an α-In2Se3-type monolayer of In2S3 in its polar form (the polar form is taken with its fourfold metal below and sixfold above, doped by two symmetric gates, carriers at 300 K, atoms held fixed) was studied in r²SCAN+rVV10 (remark: not checked against measurements; rough if the carriers fill a light pocket), where its height of the Fermi level above the top of the valence band at 10×10¹³ holes per square centimeter equals -22 meV, its height of the Fermi level above the top of the valence band at 3×10¹³ holes per square centimeter equals 20 meV, its height of the Fermi level above the top of the valence band at 1×10¹³ holes per square centimeter equals 52 meV, its Fermi level relative to the conduction band minimum at an electron density of 1×10¹³ cm⁻² equals 82 meV and its Fermi level relative to the conduction band minimum at an electron density of 3×10¹³ cm⁻² equals 253 meV.
a CuInP2S6-type monolayer of CuInP2S6 in its polar form (the polar form is taken with its dipole pointing up, doped by two symmetric gates, carriers at 300 K, atoms held fixed) was studied in PBEsol with spin-orbit coupling (remark: not checked against measurements; rough if the carriers fill a light pocket), where its height of the Fermi level above the top of the valence band at 10×10¹³ holes per square centimeter equals -88 meV, its height of the Fermi level above the top of the valence band at 3×10¹³ holes per square centimeter equals -39 meV, its height of the Fermi level above the top of the valence band at 1×10¹³ holes per square centimeter equals -7 meV, its Fermi level relative to the conduction band minimum at an electron density of 1×10¹³ cm⁻² equals 83 meV and its Fermi level relative to the conduction band minimum at an electron density of 3×10¹³ cm⁻² equals 228 meV.
an SnS-type monolayer of GeSe in its polar form (doped by two symmetric gates, carriers at 300 K, atoms held fixed) was studied in PBEsol with spin-orbit coupling (remark: not checked against measurements; rough if the carriers fill a light pocket), where its height of the Fermi level above the top of the valence band at 10×10¹³ holes per square centimeter equals -459 meV, its height of the Fermi level above the top of the valence band at 3×10¹³ holes per square centimeter equals -215 meV, its height of the Fermi level above the top of the valence band at 1×10¹³ holes per square centimeter equals -112 meV, its Fermi level relative to the conduction band minimum at an electron density of 1×10¹³ cm⁻² equals 44 meV and its Fermi level relative to the conduction band minimum at an electron density of 3×10¹³ cm⁻² equals 127 meV.